Calculated properties

PBEsol with spin–orbit coupling predicts that tungsten digermanide (Pnma) has a superconducting temperature at other mu star (0.10) of 0.00 K and a superconducting temperature at other mu star (0.16) of 0.00 K.

r2SCAN+U gives Ca2VO3 (P-3m1) (remark: without LO-TO splitting) a highest zone-center phonon frequency of 518 cm⁻¹.

r2SCAN+U predicts that Ba$_{4}$NiSbO$_{8}$ (Cmmm) (for T = 600 K) has a cubic forces at classical thermal displacements percent of harmonic of 23, a four phonon percent of heat carrying phonons scattering of 10 and a tunnelling percent of conductivity of 16.

DFT-r2SCAN predicts that YSc(BO3)2 (R-3) has a rms displacement along one axis at 298 K (Y) of 0.074 Å, a rms displacement along one axis at 298 K (Sc) of 0.069 Å, a rms displacement along one axis at 298 K (B) of 0.073 Å and a rms displacement along one axis at 298 K (O) of 0.085 Å.

DFT-r2SCAN predicts that LaIrO$_{3}$ (Pnma) has a mean on site force constant (La) of 184 N/m, a mean on site force constant (Ir) of 448 N/m and a mean on site force constant (O) of 181 N/m.

r2SCAN+U gives MgMn5O8 (I-4m2) (at 300 K) a lattice thermal conductivity of 14 W/(m K), an isotopically pure lattice thermal conductivity of 14 W/(m K), a lattice thermal conductivity in 100 nm grains of 7.9 W/(m K), a lattice thermal diffusivity of 4.9 mm²/s, an isochoric heat capacity of 2.83 MJ/(m³ K) and a heat capacity weighted anharmonic linewidth percent of frequency of 1.3.

DFT-r2SCAN gives CaTi$_{2}$SnO$_{6}$ (Amm2) (for T = 600 K) a cubic forces at classical thermal displacements percent of harmonic of 22, a four phonon percent of heat carrying phonons scattering of 10 and a tunnelling percent of conductivity of 25.

r2SCAN+rVV10 gives chromium sulfur bromide (Pmmn) (for T = 600 K) a lattice thermal conductivity of 4.7 W/(m K), an isotopically pure lattice thermal conductivity of 4.7 W/(m K), a lattice thermal conductivity in 100 nm grains of 3.7 W/(m K), a lattice thermal diffusivity of 2.6 mm²/s, an isochoric heat capacity of 1.82 MJ/(m³ K) and a heat capacity weighted anharmonic linewidth percent of frequency of 1.8.